First-principles data

- amorphous phase of In-Ga-Zn-O with 10:1:1 cation stoichiometry, O atom (bonded to 4 In; 2.90 Å from the defect) at an O vacancy (charge 0; the missing O was bonded to 3 In and 1 Ga; nearest metals Ga at 1.7 Å, In at 1.9 Å, In at 2.4 Å, In at 2.9 Å and In at 3.5 Å): HSE06 on r2SCAN geometries (remark: such values missed their lab check; a learned potential made the glass) ¹⁷O quadrupolar coupling constant C_Q 2.32 MHz
- freestanding monolayer h-BN, one impact of a neutral 15 eV Ar atom, incident along the normal, aimed at a point 0.1 Å from the middle of the widest gap between the top atoms, on a line that passes 1.35 Å from N at the top and 1.38 Å from B at the top, slab at 0 K, depths below the host's highest atom, negative above it: r2SCAN molecular dynamics (remark: one trajectory, not a mean) E_k(projectile) at t = 1.3 fs 15.02 eV, E_k(projectile) at t = 8.9 fs 14.70 eV, E_k(projectile) at t = 16.6 fs 12.46 eV, E_k(projectile) at t = 26.7 fs 3.98 eV, E_k(projectile) at t = 62.9 fs 1.23 eV, E_k(projectile) at t = 87.6 fs 1.29 eV
- wurtzite GaN [P63mc], Mg on Ga's site next to a vacancy of N, net spin 1 μB at charge +1 and 0 μB at charge 0: HSE (remark: one charge is never the lowest (negative U)) ε(+1/0) − E_v 0.79 eV, E_c − ε(+1/0) 2.43 eV
- C on Si's site with added H near the interface of pseudomorphic Si0.75Ge0.25 on Si(001), depth in Si = 3.4 Å, relative to interface 1: HSE (remark: one site in one model; this method missed its lab check) Fermi contact coupling of 29Si at the atom carrying the most spin, charge state 0 -130.4 MHz
- amorphous phase of In-Ga-Zn-O with 1:1:4 cation stoichiometry, O atom (bonded to 1 In and 3 Zn; 3.58 Å from the defect) at interstitial H (charge -1; as H on metal; nearest metals Zn at 1.9 Å, In at 1.9 Å, Zn at 2.2 Å, Zn at 2.5 Å and Zn at 3.2 Å): LAK on r2SCAN geometries (remark: such values missed their lab check; a learned potential made the glass; usually not the lowest form at this charge; includes a lasting rearrangement of the glass; the sign means little, as η is near 1) ¹⁷O quadrupolar coupling constant C_Q -2.36 MHz
- the reaction Al(CH3CH(CH2)CH3)2I* → Al(CH3CH(CH2)CH3)2* + I* on Al/Cu-terminated η2-CuAl(001) (axes b < c < a): r2SCAN+rVV10//rev-vdW-DF2 (remark: this method puts whole depositions too far uphill) Δ_rE for separately adsorbed species 0.11 eV
- β-Si3N4(0001) with 6.0 F per nm² and 6.0 NH per nm², one impact of a neutral 50 eV Ar atom, incident at 0° to the surface normal, trajectory 0.15 Å from H (height 0.7 Å above the top) and 0.52 Å from N (depth 0.2 Å below the top), 0 K slab: r2SCAN molecular dynamics (remark: one trajectory, not a mean) maximum recoil energy of any N target atom 10.39 eV, maximum recoil energy of any H target atom 5.29 eV, maximum recoil energy of any F target atom 1.81 eV
- calcium fluoride [Fm-3m], Ga(i) migration, path: the lowest for long-range travel, charge +1: GGA-PBEsol (remark: not checked against measurements) barrier height for migration 1.74 eV
- NiF2(110), reaction Ni* + 2 F* + HI(g) → Ni vacancy + NiFI(g) + HF(g) at a top Ni atom (originally bonded to 5 F), 1.20 nm² cell: ωB97M-V//r2SCAN+rVV10 (remark: r2SCAN+rVV10 missed its lab check on which materials etch) overall reaction energy, normalised to the number of atoms removed 4.92 eV
- rock-salt AlN co-doped with 4.17 at.% Li and 4.17 at.% P (cation basis), zero stress, one Al44Li2P2N48 special quasirandom structure (SQS): HSE06 on r2SCAN+rVV10 geometries (remark: the same calculation in r2SCAN+rVV10 missed its lab check) ΔE relative to wurtzite 317.5 meV per formula unit
- homogeneous gas reaction In(CH3)3 + NH2 → In(CH2)(CH3)2 + NH3 (abstraction route): PBE0-D3(BJ)//ωB97X-D3(BJ) (remark: the same calculation in ωB97M-V missed its lab check on activation energies) activation enthalpy at 298 K relative to the separated reactants on the doublet surface 5.9 kJ/mol
- tetragonal (P42/nmc) Hf0.5Zr0.5O2 with Al on 3.12% of the cation sites, Gd on 3.12% of the cation sites and compensating vacancies on 1.56% of the O sites, stress-free, one quasi-random Hf15Zr15AlGdO63 cell: r²SCAN (remark: the same calculation in r2SCAN+rVV10 missed its lab check; the tetragonal cell is distorted, and is tetragonal only on average; functionals disagree widely) tr(ε^S)/3 (static, relative) 69.6, smallest principal component of the clamped static dielectric tensor 19.8, intermediate principal low-frequency dielectric constant at constant strain, ionic plus electronic 41.4, largest eigenvalue of the static dielectric tensor at fixed strain 147.6
- monoclinic HfO2 [P21/c], Lu on Hf's site next to Ta on Hf's site, charge -1, spin 1/2, about C1 symmetry, nucleus: O with 3 Hf at 2.11 to 2.27 Å and 1 Ta at 2.20 Å, 2.2 Å from the atom with the most spin: PBEsol on HSE06 geometries ¹⁷O isotropic hyperfine coupling constant 1.06 MHz, ¹⁷O anisotropic hfi parameter (A∥ − a)/2 -3.92 MHz, atomic spin population (Voronoi partitioning) 0.043 electrons
- theta-alumina, migration of the Fe(Al)–V(Al) pair, path: the lowest for long-range travel along one line, charge -3: r²SCAN (remark: a rival form or path lies close; the supercell may bias an open shell's anisotropy; not checked against measurements) biaxial strain sensitivity of the activation energy for migration, (001) plane, tension positive 1 meV/%, dE_m/dε (uniaxial stress ∥ [100], tensile ε > 0) -2 meV/%
- the gas-phase dissociative ionization e⁻ + NbHEt4 → NbHEt3 + C2H5⁺ + 2 e⁻: r2SCAN-D4//ωB97X-D3(BJ) (remark: not checked against measurements) E_th (thermochemical, 0 K) 10.08 eV
- gaseous YCp2Br⁻, doublet, anion of: bromobis(cyclopentadienyl)yttrium: ωB97X-D3(BJ) E_ZPE 4.565 eV
- As2Se3 in non-crystalline form, reaction As-Se + H2 → As-H + H-Se of one molecule with one As-Se bond, at the top of the barrier, for one 2.67 Å bond picked for a low TS, first shell of attacked As: 3 Se, of leaving Se: 2 As, angle at that Se: 108°: r2SCAN+rVV10 (remark: a learned potential made the glass) Bader charge on As at the site of attack 0.62 e, q_Bader(leaving Se) -0.47 e, AIM charge on the attacking hydrogen atom from the reactant molecule -0.19 e, Bader charge on the transferred H atom 0.13 e
- homogeneous gas-phase protolytic reaction between Sn(CH3O)(CH3)3 and CH3OH producing Sn(CH3O)2(CH3)2 and CH4: transition-state theory with Eckart tunneling on ωB97M-V//ωB97X-D3(BJ) (remark: this method missed its lab check on rates) log10 of the fraction of collisions leading to reaction at 100 °C (high-pressure limit) -21.0, log10 of the fraction of collisions leading to reaction at 200 °C (high-pressure limit) -17.8, log10 of the fraction of collisions leading to reaction at 300 °C (high-pressure limit) -15.6, log10 of the fraction of collisions leading to reaction at 400 °C (high-pressure limit) -14.1
- amorphous phase of In-Ga-Zn-O with 3:2:1 cation stoichiometry, O atom (bonded to 2 In and 1 Ga; 3.57 Å from the defect) at an O vacancy holding one H (charge -1; as H on metal; the missing O was bonded to 2 In, 1 Ga and 1 Zn; nearest metals Ga at 1.6 Å, In at 2.1 Å, In at 2.2 Å, Zn at 2.9 Å and Zn at 3.0 Å): r²SCAN (remark: such values missed their lab check; a learned potential made the glass; it may ionize in a larger cell; metals trap two of the electrons, and in HSE06 such forms are almost never as stable as charge +1) ¹⁷O quadrupolar coupling constant C_Q 5.58 MHz, EFG asymmetry parameter η 0.60
- amorphous In-Ga-Zn oxide (In:Ga:Zn = 5:1:6), In atom (bonded to 5 O; to 6 O without the defect; 2.66 Å from the defect) at an O vacancy with one H 2.1 Å away (charge -1; as H on metal; the missing O was bonded to 2 In and 2 Zn; the metals nearest to the vacant site are In at 1.4 Å, Zn at 2.2 Å, Zn at 2.6 Å, Zn at 2.7 Å and In at 2.7 Å): r²SCAN (remark: not checked against measurements; a learned potential made the glass; the structure isn't a minimum in HSE06; it may ionize in a larger cell; metals trap two of the electrons, and in HSE06 such forms are almost never as stable as charge +1; without the cell's charged background, about 0.2 eV higher per unit of positive charge; with the core hole its sign may differ) initial-state indium 1s core-electron binding energy minus its mean value in the film without defects 0.43 eV, initial-state In 1s core-level binding energy shift relative to the same atom in the defect-free structure 0.26 eV
- an extra S atom in amorphous Ta36Si14N50, in one cell, at the most stable site, with nearby atoms Si 2.13, Ta 2.48, Ta 2.64, Ta 2.67 Å away: r²SCAN (remark: a most stable site has a host atom moved to another place, and a lower one may have been missed; a learned potential made the glass) ν_min of the three S modes (host fixed) 229 1/cm, rigid-host ν_vib(S) for the middle of the three modes 351 1/cm, highest of the three local vibrational mode (LVM) frequencies of S in the frozen host 390 1/cm
- adsorbed Ru(CH2CHCHCH2) on Ru(10-15) with preadsorbed O at 8.9 atoms/nm², lateral cell area: 1.35 nm²: rev-vdW-DF2 (remark: the layer rearranges into a higher form than its reference, and a lower one may exist; the search may have missed a lower arrangement of the layer) net charge of the adsorbed species by Bader analysis 0.33 e, work function shift upon adsorption -0.57 eV, harmonic ν_max of the adsorbate 3124 1/cm
- monoclinic zirconia [P2_1/c], F–Si complex (F(O)–Si(Zr)), charge 0, spin 1/2, on the O site with 4 Zr at a mean 2.21 Å, about C1 symmetry, nucleus: O with 1 Si at 1.66 Å and 2 Zr at 2.13 to 2.22 Å, 1.66 Å from the atom with the most spin: r2SCAN on HSE06 geometries (remark: this charge is never the stable one) ¹⁷O C_Q -3.05 MHz, atomic spin population (Voronoi partitioning) 0.051 electrons
- a shorted capacitor of wurtzite Al0.67Sc0.33N (0001) between Ti-ended TiN(111) electrodes, 8 cation planes thick, ordered alloy with zigzag chains of the rarer cation, rock-salt TiN strained to fit the film, abrupt single-domain model, polarized from bottom to top, with one N vacancy in the layer of cation plane 2 from the bottom, one per 55 Å², neutral cell: RPBE on r2SCAN+rVV10 geometries (remark: not checked against measurements; the electrode is strained by up to 5.6%) defect formation energy of the vacancy (chemical potential from N2 at 0 K, no correction applied) 3.81 eV
- SiCl4 adsorbed on silicon-terminated IrSi(011) (lattice axes b < a < c) with a precoverage of 19.1 Ir per nm², lateral cell area: 1.57 nm²: RPBE//rev-vdW-DF2 (remark: the same calculation in rev-vdW-DF2 missed its lab check on clean surfaces; the surface itself rearranges; it binds differently on the clean surface) ΔE_ads relative to the clean surface (positive = weaker adsorption) 0.00 eV
- divanadium nitride [P-31m], Zr at the vanadium position (Zr(V)): PBEsol on r2SCAN geometries (remark: not checked against measurements) defect formation energy of dissolved Zr, chemical potentials fixed by bulk Zr and bulk V 0.60 eV
- germanium (110), monolayer hydrogen-terminated (one H per top Ge atom), after 2.2 H per nm² are replaced by bromine, reaction H(surface) + 1/2 Br2(g) → Br(surface) + 1/2 H2(g), A = 1.36 nm² per surface cell: RPBE//r2SCAN+rVV10 (remark: r2SCAN+rVV10 missed its lab check on metals) mean differential reaction energy over the range from zero to this coverage -1.09 eV
- Si–O bond scission in Si(OSiH3)(OH)2-OSiH3, a molecular model of SiO2, via acidic hydrolysis with H3O⁺ in water, 1 extra explicit H2O, 1 M etchant, associative mechanism: ωB97M-V/C-PCM//B3LYP-D4 (remark: this method missed its lab check; with so few waters the separated reactants lie too high, so the etchant seems too reactive) ΔG of the reactant complex vs. separated reactants (25 °C) 21.3 kJ/mol, relative Gibbs energy of the intermediate adduct (25 °C, separated reactants taken as zero) 66.7 kJ/mol, G_rel of transition state 2 (H transfer and Si–O bond rupture, 25 °C, zero at the isolated reactants) 72.8 kJ/mol, ΔG of the product complex vs. separated reactants (25 °C) 49.6 kJ/mol
- hafnium silicate [I4_1/amd], Co at the Hf position (Co(Hf)), charge -3, spin 1, about C2v symmetry, nucleus: Co with 6 O at 2.15 to 2.28 Å, part of the defect and with the most spin: PBEsol on HSE06 geometries (remark: not checked against measurements) ⁵⁹Co NQCC -40.5 MHz
- amorphous phase of In-Ga-Zn-O with 4:1:1 cation stoichiometry, In atom (bonded to 5 O at 2.02 to 2.23 Å), melt-quench model no. 6, without defects: r2SCAN with semicore states (remark: such values missed their lab check, which had only other elements; a learned potential made the glass; the sign means little, as η is near 1) QCC C_Q for In-115 -174 MHz
- amorphous phase of In-Ga-Zn-O with 2:1:1 cation stoichiometry, O atom (bonded to 1 In, 2 Ga and 1 Zn; 2.91 Å from the defect) at interstitial H (charge -1; as H on metal; nearest metals In at 1.8 Å, In at 1.9 Å, Zn at 2.7 Å, Zn at 3.0 Å and In at 3.2 Å): r²SCAN (remark: such values missed their lab check; a learned potential made the glass; usually not the lowest form at this charge) ¹⁷O quadrupolar coupling constant C_Q -1.16 MHz, EFG asymmetry parameter η 0.58
- lone Kr atom on free-standing 2D h-BN with a 6-atom ring vacancy, the pore rim of 6 atoms each carrying one H, at the saddle point for passage through the sheet: r2SCAN+rVV10 pore expansion, average in-plane shift of the nearest B atoms away from the guest 0.12 Å